Calculated properties

According to DFT-HSE06, the (100) surface of Ta4N5 (I4/m) (3.4 Å film) has a calculated bandgap of 0.0 eV.

According to DFT-r2SCAN, intermetallic Mg4Ag3 (I4/mmm) has a volume per atom of 19 A^3/atom.

According to PBEsol+DMFT, chromium titanium tungsten carbide (Cr2Ti2WC5) (R-3m) has a largest paramagnetic-state d-shell local moment at long times of 0.865 μB and a largest instantaneous d-electron local moment of 2.078 μB.

According to AM05, intermetallic AuCu2Ag (P4/mmm) (remark: doubtful: it includes the strain energy of another functional's geometry) has an energy relative to the composition-weighted average of AuCu3 and AuAg3 in their Pm-3m forms of 47.36 meV atom⁻¹.

According to WC, the (110) facet of Sc3Se2S2 (C2/m) (7.0 Å slab) has an electron work function of 4.0 eV.

At the DFT-r2SCAN level, a (110)-oriented slab of intermetallic CaLa4Au5 (~10 Å thick ({110} of the parent cubic lattice), outermost Ca replaced by Y) shows an electron work function of 2.8 eV.

At the DFT-PBEsol level, the (110) facet of Rb2TaF2Br4 (C2/m) (17.8 Å slab) shows a γ_surf of 0.1 J/m^2.

At the DFT-PBEsol level, strontium calcium magnesium germanide (SrCaMg8Ge6) (I4/mmm) shows a mean density of states in a window of roughly ±0.4 eV centred on E_F of 0.215 states/eV per atom, a G_H of 34.51 GPa, a VRH Young's modulus of 84.63 GPa, a highest zone-center phonon frequency of the computed cell of 295.2 cm-1, an energy relative to the composition-weighted average of SrMg4Ge3 and CaMg4Ge3 in their P4/mmm forms of 1.046 meV atom⁻¹ and a Poisson's ratio (Hill) of 0.226.

At the DFT-r2SCAN level, the (110) surface of GaBi2 (I4/mmm) (13.2 Å film) shows a mean density of states in a window of roughly ±0.2 eV centred on E_F of 0.379 states/eV per atom.

According to DFT-HSE06, Ta at the Ag position in delafossite AgAlO2 (R-3m) (site fraction 1/7) has a calculated HOMO-LUMO energy gap ΔE_HL of 1.003 eV and a net spin magnetization integrated over the cell of 2 μB.

At the DFT-r2SCAN level, cesium indium sulfide (CsIn5S8) (C2/m) shows a calculated largest gap near E_F of 1.905 eV and a calculated HOMO-LUMO energy gap ΔE_HL of 1.905 eV.

According to HSE12, the (010) facet of barium yttrium oxide (Ba2Y2O5) (C2/m) (8.5 Å slab) has a calculated direct band gap of 3.710 eV.

At the r2SCAN+D3(BJ) level, the (11-20) facet of barium copper antimonide (BaCuSb) (P6_3/mmc) (9.1 Å slab) shows an E_vac − E_VBM of 3.4 eV.

According to DFT-HSE06, the (001) surface of RhAl8 (I4/mmm) (7.9 Å film) (remark: doubtful) has a mean density of states in a window of roughly ±0.2 eV centred on E_F of 0.290 states/eV per atom.

According to DFT-PBEsol, a (100)-oriented slab of intermetallic TiCo2Al2 (thickness ~11 Å, Ru replacing the outermost Al atoms) has a mean nearest-neighbour (NN) spacing of 2.425 Å, a distance between the outermost atomic planes of 10.03 Å and a nearest-neighbor distance between a substituted site and the rest of the film of 2.338 Å.

According to DFT-HSE06, mercury indium lead chloride (HgIn2PbCl4) (C2/m) has a formation energy per atom of -0.9 eV per atom.

At the PBEsol+DMFT level, the (100) surface of RhAgTe4 (P2/m) (10.2 Å film) shows a largest paramagnetic-state d-shell local moment at long times of 0.000 μB, a largest instantaneous d-electron local moment of 1.141 μB and a quasiparticle mass enhancement of 1.010.

According to DFT-r2SCAN, intermetallic MgRuNiGa (F-43m) has a mean density of states in a window of roughly ±0.2 eV centred on E_F of 0.376 states/eV per atom and an average Fermi velocity of 5.956 10⁵ m/s.

According to DFT (LDA), a 2D form of magnesium manganese chloride (MgMn2Cl6) (C2/m) (2-layer) (remark: not the ground state) has an EA of 4.8 eV.

According to PET-OMAD-S (machine-learned potential), intermetallic BaLa3 (P4/mmm) (remark: doubtful: it relaxed to a cell whose proportions differ from the given one's by over 8%) has a volume per atom of 39 A^3/atom.

According to r2SCAN+SOC, Zn at the Mg position in intermetallic Mg3La3Au2In (P31m) (site fraction 1/9) has a mean density of states in a window of roughly ±0.4 eV centred on E_F of 0.670 states/eV per atom.

According to r2SCAN+rVV10, a 2D form of SrPb2O2Cl2 (C2/m) (3-layer) has a calculated bandgap of 2.9 eV.

At the DFT-HSE06 level, the (10-10) facet of Cd3S2Se (P6_3mc) (7.3 Å slab) shows a γ_surf of 0.3 J/m^2.

According to DFT-PBEsol, the (001) facet of scandium germanide (Sc2Ge) (P4/nmm) (7.4 Å slab) has a mean density of states in a window of roughly ±0.2 eV centred on E_F of 0.453 states/eV per atom.

According to mBEEF, Cd at the Ag position in potassium silver antimonide (K2AgSb) (Cmcm) (site fraction 1/8) (remark: doubtful: it includes the strain energy of another functional's geometry) has a substitution energy E_sub of 0.8 eV.

According to MS1, intermetallic Zr4RuRh (P4/mmm) has a mean density of states in a window of roughly ±0.4 eV centred on E_F of 0.839 states/eV per atom.

At the DFT-r2SCAN level, RuCoPbO6 (P312) shows a mean density of states in a window of roughly ±0.4 eV centred on E_F of 0.386 states/eV per atom, a spin polarisation of the electronic states near the Fermi level of 58.09 % and a maximum spin magnetic moment on a single atom of 1.005 μB.

According to DFT-PBEsol, La3NdS4F4 (I4mm) has a maximum spin magnetic moment on a single atom of 2.897 μB and an energy relative to the composition-weighted average of NdSF and LaSF in their P4/nmm forms of 2.495 meV atom⁻¹.

At the SevenNet-0 (machine-learned potential) level, Mo at the Cu position in Cu2HgSiSe4 (Pmn2_1) (site fraction 1/8) shows a substitution energy E_sub of 1.1 eV.

According to r2SCAN+rVV10, the (001) facet of intermetallic HfNbSn (I4/mmm) (7.6 Å slab) has an electron work function of 3.9 eV.

According to PET-OMAD-S (machine-learned potential), intermetallic Y5RuCu4 (P4/mmm) has a bulk modulus B_0 of 78 GPa.

According to rev-vdW-DF2, the (101) facet of TlSe-type TlInTe2 (I4/mcm) (5.4 Å slab) has a calculated direct band gap of 0.905 eV.